Task: estimate the EAM (force field) result for the Fe-Co-Ni compound Fe6CoNi (space group Amm2, no. 38) ((001) in-plane biaxial strain of +1%, no out-of-plane cell relaxation).
Answer: elastic strain energy 2.820 meV per atom and half-trace of the in-plane stress tensor (compression negative) 3.809 GPa

Task: estimate the PET-OMat-S (machine-learned potential) result for baddeleyite-type TiO2 (space group P2_1/c, no. 14) (biaxially strained by -1% in the (010) plane).
Answer: elastic strain energy 1.513 meV per atom and half-trace of the in-plane stress tensor (compression negative) -2.525 GPa

Task: estimate the r²SCAN result for HfSnO4 (space group Cmmm) (-0.5% biaxial strain in the (001) plane).
Answer: elastic strain energy 0.838 meV per atom and half-trace of the in-plane stress tensor (compression negative) -1.897 GPa

Task: estimate the GGA-PBEsol result for an atomically thin sheet of WMoS4 (tungsten molybdenum sulfide) (+2% uniaxial strain along the shortest lattice vector).
Answer: elastic strain energy 4.539 meV per atom and uniaxial stress as force per unit width (positive for tension) 2.586 N/m

Task: estimate the MACE-MPA-0 (machine-learned potential) result for Ge3C (space group P6_3mc, no. 186) (biaxially strained by +0.75% in the (0001) plane).
Answer: elastic strain energy 1.089 meV per atom and half-trace of the in-plane stress tensor (compression negative) 1.360 GPa

Task: estimate the Stillinger-Weber (force field) result for 18R-ZnS (space group R3m, no. 160) (biaxially strained by +1.5% in the (0001) plane).
Answer: elastic strain energy 2.566 meV per atom and half-trace of the in-plane stress tensor (compression negative) 1.379 GPa

Q: What does SevenNet-l3i5 (machine-learned potential) give for Mg2InAl3O8 (magnesium indium aluminum oxide) (space group R-3m, no. 166) (biaxially strained by -1.5% in the (10-10) plane)?
A: The elastic strain energy is 4.975 meV per atom and the half-trace of the in-plane stress tensor (compression negative) is -5.053 GPa.

Q: What does revPBE+D3 give for w-BN (biaxially strained by +1.2% in the (0001) plane)?
A: The elastic strain energy is 5.661 meV per atom and the half-trace of the in-plane stress tensor (compression negative) is 12.53 GPa.

Q: What does MEAM (force field) give for the Pd-Ni compound PdNi6 (space group Immm, no. 71) ((010) in-plane biaxial strain of +1.6%, no out-of-plane cell relaxation)?
A: The elastic strain energy is 7.208 meV per atom and the half-trace of the in-plane stress tensor (compression negative) is 5.980 GPa.

Q: What does PET-OMat-S (machine-learned potential) give for Ba2LaNbO6 (barium lanthanum niobium oxide) (space group C2/m, no. 12) (biaxially strained by -0.75% in the (010) plane)?
A: The elastic strain energy is 1.248 meV per atom and the half-trace of the in-plane stress tensor (compression negative) is -1.630 GPa.

Task: estimate the PET-OMat-S (machine-learned potential) result for L12 Pd3Fe ((001) in-plane biaxial strain of +2.4%, no out-of-plane cell relaxation).
Answer: elastic strain energy 17.51 meV per atom and half-trace of the in-plane stress tensor (compression negative) 7.525 GPa

Q: What does PET-MAD-S 1.6 (machine-learned potential) give for W5Ge3Si7 (space group Fmm2, no. 42) ([100] axis strained by +2%, remaining dimensions unchanged)?
A: The elastic strain energy is 6.983 meV per atom and the tension-positive uniaxial stress is 7.995 GPa.

Q: What does GGA-PBE give for Ga2AlP3 (gallium aluminum phosphide) (space group P3m1, no. 156) (biaxially strained by -0.5% in the (11-20) plane)?
A: The elastic strain energy is 0.625 meV per atom and the half-trace of the in-plane stress tensor (compression negative) is -0.869 GPa.

Task: estimate the MACE-MPA-0 (machine-learned potential) result for YSc2In2N5 (yttrium scandium indium nitride) (space group Imm2, no. 44) ((001) in-plane biaxial strain of +2%, no out-of-plane cell relaxation).
Answer: elastic strain energy 13.31 meV per atom and half-trace of the in-plane stress tensor (compression negative) 7.901 GPa

Q: What does MACE-MPA-0 (machine-learned potential) give for NbMnP (niobium manganese phosphide) (space group Pnma, no. 62) ([010] axis strained by -3%, remaining dimensions unchanged)?
A: The elastic strain energy is 9.706 meV per atom and the tension-positive uniaxial stress is -8.611 GPa.

Q: What does SevenNet-l3i5 (machine-learned potential) give for HfCo5NiGe6 (hafnium cobalt nickel germanide) (space group Cmm2, no. 35) (+0.75% [100] uniaxial strain)?
A: The elastic strain energy is 0.370 meV per atom and the tension-positive uniaxial stress is 1.186 GPa.

Q: What does PET-OMat-S (machine-learned potential) give for HgZnS2 (space group P3m1) (-1% biaxial strain in the (0001) plane)?
A: The elastic strain energy is 1.401 meV per atom and the half-trace of the in-plane stress tensor (compression negative) is -0.979 GPa.

Q: What does PET-MAD-S 1.6 (machine-learned potential) give for HfNi6Ge3Si3 (space group P-6m2) (-2.25% biaxial strain in the (0001) plane)?
A: The elastic strain energy is 12.90 meV per atom and the half-trace of the in-plane stress tensor (compression negative) is -7.729 GPa.

Q: What does GGA-PBEsol give for Al3As2Sb (space group Imm2, no. 44) (+2% [010] uniaxial strain)?
A: The elastic strain energy is 2.782 meV per atom and the tension-positive uniaxial stress is 1.801 GPa.

Q: What does GGA-PBE give for In2AlPSb2 (space group Cm, no. 8) (biaxially strained by -0.8% in the (001) plane)?
A: The elastic strain energy is 0.982 meV per atom and the half-trace of the in-plane stress tensor (compression negative) is -0.644 GPa.

Task: estimate the SevenNet-0 (machine-learned potential) result for Mn2CoNiP2 (manganese cobalt nickel phosphide) (space group P2_1/m, no. 11) (+3% shear deformation between [001] and [010]).
Answer: elastic strain energy 1.994 meV per atom and shear stress component 1.889 GPa

Q: What does PET-MAD-S 1.6 (machine-learned potential) give for Zr3Al3C5 (zirconium aluminum carbide) (space group P6_3/mmc, no. 194) ((0001) in-plane biaxial strain of +2%, no out-of-plane cell relaxation)?
A: The elastic strain energy is 15.07 meV per atom and the half-trace of the in-plane stress tensor (compression negative) is 9.455 GPa.

Task: estimate the MACE-MPA-0 (machine-learned potential) result for the Mn-Fe-Pt-Ni compound MnFePtNi (space group P4mm, no. 99) (biaxially strained by -1.6% in the (110) plane).
Answer: elastic strain energy 6.323 meV per atom and half-trace of the in-plane stress tensor (compression negative) -4.886 GPa

Task: estimate the GFN1-xTB (tight binding) result for TiC (titanium carbide) (space group P6_3/mmc, no. 194) (biaxially strained by -2% in the (10-10) plane).
Answer: elastic strain energy 5.851 meV per atom and half-trace of the in-plane stress tensor (compression negative) -4.130 GPa

Q: What does PET-OMat-S (machine-learned potential) give for SnSi3S8 (space group C2) (+3.6% shear strain between [010] and [001])?
A: The elastic strain energy is 2.306 meV per atom and the shear stress component is 0.827 GPa.

Task: estimate the PET-OMAD-S (machine-learned potential) result for InGaPSb (space group R3m, no. 160) (biaxially strained by -0.5% in the (0001) plane).
Answer: elastic strain energy 0.430 meV per atom and half-trace of the in-plane stress tensor (compression negative) -0.516 GPa

Task: estimate the PET-OMat-S (machine-learned potential) result for the Ni-Cu-Sn compound Ni3Cu3Sn2 (space group Pmm2, no. 25) ((001) in-plane biaxial strain of +2.4%, no out-of-plane cell relaxation).
Answer: elastic strain energy 13.80 meV per atom and half-trace of the in-plane stress tensor (compression negative) 6.413 GPa

Task: estimate the GGA-PBE result for SnSi4Ge5 (space group I-4m2) (-3.6% biaxial strain in the (001) plane, other dimensions held).
Answer: elastic strain energy 32.61 meV per atom and half-trace of the in-plane stress tensor (compression negative) -6.755 GPa

Task: estimate the GGA-PBEsol result for BaSb2 (barium antimonide) (space group P2_1/m, no. 11) (-2.4% [001] uniaxial strain).
Answer: elastic strain energy 1.463 meV per atom and tension-positive uniaxial stress -0.582 GPa

Q: What does GFN1-xTB (tight binding) give for hcp Rh (+0.8% [11-20] uniaxial strain)?
A: The elastic strain energy is 0.396 meV per atom and the tension-positive uniaxial stress is 1.248 GPa.

Q: What does SevenNet-l3i5+D3(BJ) (machine-learned potential) give for Bi2SSeTe (space group R3m, no. 160) (biaxially strained by -0.5% in the (0001) plane)?
A: The elastic strain energy is 0.278 meV per atom and the half-trace of the in-plane stress tensor (compression negative) is -0.308 GPa.

Task: estimate the EAM (force field) result for the Ni-Al compound NiAl7 (space group C2/m, no. 12) (biaxially strained by -0.75% in the (001) plane).
Answer: elastic strain energy 0.739 meV per atom and half-trace of the in-plane stress tensor (compression negative) -1.045 GPa